At the HSE06 level, a carbon atom occupying a phosphorus lattice site (site 1 of 5) in monoclinic As$_3$Ga$_7$InP$_5$ (Pm, #6) (1 in 10) shows a calculated largest E$_g$ near the Fermi energy of 1.355 eV and a calculated E$_{LUMO}$ − E$_{HOMO}$ of 0.000 eV.

At the PBEsol level, the neutral fluorine vacancy in rhombohedral F$_6$GaRu (R-3, #148) (32-atom cell) (remark: doubtful) shows a calculated largest E$_g$ near the Fermi energy of 0.557 eV.

At the PBEsol level, a platinum atom occupying a magnesium lattice site in akimotoite (magnesium metasilicate) (1 in 8) (remark: doubtful) shows a calculated largest E$_g$ near the Fermi energy of 1.617 eV. In the lab, undoped MgSiO3 (enstatite, Pbca) shows a band gap of 8.8 eV (300 K, normal-incidence specular reflectance).

According to PBEsol, a silver atom occupying a magnesium lattice site in cubic magnesium methanide (Fm-3m, #225) (1 in 16) has a calculated largest E$_g$ near the Fermi energy of 1.021 eV and a calculated E$_{LUMO}$ − E$_{HOMO}$ of 0.000 eV.

According to LDA, Sb substituting for Bi in GeBiTe3 (P-31m) (1 in 6) has a calculated largest E$_g$ near the Fermi energy of 0.248 eV and a calculated E$_{LUMO}$ − E$_{HOMO}$ of 0.248 eV.

According to HSE06, a cadmium atom occupying an aluminum lattice site (site 2 of 4) in trigonal Al$_4$In$_3$N$_8$Sc (P3m1, #156) (8.33% Cd) has a calculated largest E$_g$ near the Fermi energy of 1.744 eV and a calculated E$_{LUMO}$ − E$_{HOMO}$ of 0.000 eV.

At the mBEEF level, trigonal AlGa$_3$P$_4$ (P3m1, #156) shows a calculated largest E$_g$ near the Fermi energy of 1.942 eV and a calculated E$_{LUMO}$ − E$_{HOMO}$ of 1.942 eV.

At the HSE06 level, a neutral S vacancy (site 2 of 3) in Na5InS4 (P21/m) (40-atom cell) shows a calculated largest E$_g$ near the Fermi energy of 2.335 eV and a calculated E$_{LUMO}$ − E$_{HOMO}$ of 2.335 eV.

At the r²SCAN level, an arsenic atom occupying an oxygen lattice site (next to 4 Ba and 2 Sr) in tetragonal Ba$_4$O$_5$Sr (I4/m, #87) (1 in 20) shows a calculated largest E$_g$ near the Fermi energy of 1.617 eV and a calculated E$_{LUMO}$ − E$_{HOMO}$ of 0.000 eV.

At the PBE0 level, rhombohedral La$_2$O$_6$SrZr (R3, #146) shows a calculated largest E$_g$ near the Fermi energy of 6.446 eV and a calculated E$_{LUMO}$ − E$_{HOMO}$ of 6.446 eV.

At the HSE06 level, monoclinic Al$_3$As$_6$Ga$_5$Sb$_2$ (Pm, #6) shows a calculated largest E$_g$ near the Fermi energy of 1.265 eV and a calculated E$_{LUMO}$ − E$_{HOMO}$ of 1.265 eV.

According to PBEsol, Si substituting for Li (site 3 of 3) in Li7TaO6 (R3) (3.57% Si) has a calculated largest E$_g$ near the Fermi energy of 1.992 eV and a calculated E$_{LUMO}$ − E$_{HOMO}$ of 0.478 eV.

According to HSE06, zinc aluminate spinel has a calculated largest E$_g$ near the Fermi energy of 5.977 eV and a calculated E$_{LUMO}$ − E$_{HOMO}$ of 5.977 eV.

According to HSE06, a vanadium atom occupying a mercury lattice site in stannite Cu$_2$GeHgS$_4$ (I-42m, #121) (1 in 5) (remark: doubtful) has a calculated largest E$_g$ near the Fermi energy of 0.771 eV. In experiments on undoped Cu2GeHgS4 (high-temperature orthorhombic, Pmn21), the band gap is 1.6 eV.

According to optB88-vdW, neutral iodine on the chlorine site (site 2 of 3) in monoclinic Be$_2$Cl$_3$I (Cm, #8) (36-atom cell) has a calculated largest E$_g$ near the Fermi energy of 4.942 eV and a calculated E$_{LUMO}$ − E$_{HOMO}$ of 4.942 eV.

At the HSE06 level, a calcium atom occupying a scandium lattice site in tetragonal CdSc$_2$Se$_4$ (I4$_1$/amd, #141) (1 in 8) shows a calculated largest E$_g$ near the Fermi energy of 1.358 eV and a calculated E$_{LUMO}$ − E$_{HOMO}$ of 0.000 eV.

At the AM05 level, a neutral Se-on-Zn antisite (site 2 of 3) in CdZn5S5Se (R3) (24-atom cell) shows a calculated largest E$_g$ near the Fermi energy of 1.206 eV and a calculated E$_{LUMO}$ − E$_{HOMO}$ of 1.206 eV.

According to DD-r²SCANH, Li substituting for Al in beta-Al2TiO5 (Cmcm) (1 in 12) (remark: doubtful) has a calculated largest E$_g$ near the Fermi energy of 2.448 eV.

At the GW (G0W0@r²SCAN) level, monoclinic FeSSe (P2$_1$/c, #14) shows a calculated largest E$_g$ near the Fermi energy of 1.417 eV and a calculated E$_{LUMO}$ − E$_{HOMO}$ of 1.417 eV.

According to OFR2, SrSiO3 (Pm-3m) has a calculated largest E$_g$ near the Fermi energy of 3.008 eV and a calculated E$_{LUMO}$ − E$_{HOMO}$ of 3.008 eV.

According to r²SCAN, Ge substituting for As in Ga4P3As (P2221) (1 in 4) has a calculated largest E$_g$ near the Fermi energy of 1.400 eV and a calculated E$_{LUMO}$ − E$_{HOMO}$ of 0.000 eV. Measurements on GaP0.75As0.25 (alloy, F-43m) find a band gap of 2.12 eV (300 K, indirect, single-crystal epitaxial film, optical measurement).

At the r²SCAN-L level, In substituting for Ge in Ge2N2O (Cmc21) (1 in 16) shows a calculated largest E$_g$ near the Fermi energy of 2.584 eV and a calculated E$_{LUMO}$ − E$_{HOMO}$ of 0.000 eV.

At the r²SCAN level, trigonal Hf$_3$SSe$_9$Zr$_2$ (P3m1, #156) shows a calculated largest E$_g$ near the Fermi energy of 0.672 eV and a calculated E$_{LUMO}$ − E$_{HOMO}$ of 0.672 eV.

At the r²SCAN level, Ga substituting for Cd in cubic RbCdF3 (Pm-3m) (1 in 7) shows a calculated largest E$_g$ near the Fermi energy of 3.782 eV and a calculated E$_{LUMO}$ − E$_{HOMO}$ of 0.000 eV.